Computed values

r2SCAN+rVV10 run on 2×1-reconstructed Si(100) with each dimer atom terminated by one H, reaction Si-H* + Mn(EtCp)2 → Si-Mn(EtCp)* + EtCpH (ligand exchange on a hydrogen-ended surface), 1.18 nm² simulation cell (remark: not checked against measurements; the path was followed in a higher electronic state) finished: desorption energy of the gaseous product = 0.97 eV
r2SCAN+rVV10 run on α-cristobalite SiO₂(101) with 4.9 NH₂ per nm², etch step (*O)3SiF + HF(g) + HF(g) → (*O)2SiF2 + *OH + HF(g) (HF breaking the Si-O back bond, with a second HF as the proton's relay), lateral cell size: 1.63 nm² (remark: not checked against measurements; a better way to the gas may need less; the surface is metastable, as it has a lower form) finished: desorption energy of the gaseous product = 0.61 eV
HSE06-D3(BJ)//r2SCAN+rVV10 run on β-Si₃N₄(0001) functionalized with 6.0 NH₂ and 6.0 NH per square nanometer, reaction N-H* + Sn(tBu)(NMe2)3 → N-Sn(tBu)(NMe2)2* + HNMe2 (first ligand exchange), computational cell spanning 1.50 nm^2 (remark: not checked against measurements; includes a rearrangement after desorption) finished: desorption energy of the gaseous product = -0.84 eV